First-principles data

At the DD-RSH-CAM level, lithium in an interstitial position (Li_i) in cubic CaF2 (remark: the guest may have taken a host atom's site; this charge state isn't settled) shows a nearest-neighbour Li–F distance, charge state -1 of 1.67 Å.